Calculated properties

Nb5Te4 (I4/m)
functional: r2SCAN+rVV10
net magnetic moment μ: 0.0 μ_B/atom

Ag8RhV7F48 (R-3)
functional: r2SCAN
remark: the magnetic order is undecided
net magnetic moment μ: 0.0 μ_B/atom

CsLaCdSe3 (Cmcm)
functional: HSE06
net magnetic moment μ: 0.0 μ_B/atom

Ca3CdFe12Ti16O48 (R3)
functional: r2SCAN+U
remark: the magnetic order is undecided
net magnetic moment μ: 0.6 μ_B/atom

Bi₃CuNb₁₂O₃₆ (P1)
functional: r2SCAN
remark: the magnetic order is undecided
net magnetic moment μ: 0.0 μ_B/atom

In₅PtTb (P4/mmm)
functional: r2SCAN+rVV10
remark: 4f moments left out
net magnetic moment μ: 0.0 μ_B/atom

BiO₃Tl (R3̄)
functional: r2SCAN
net magnetic moment μ: 0.0 μ_B/atom

CaIr₂Nb₂ (I4/mmm)
functional: r2SCAN+rVV10
net magnetic moment μ: 0.0 μ_B/atom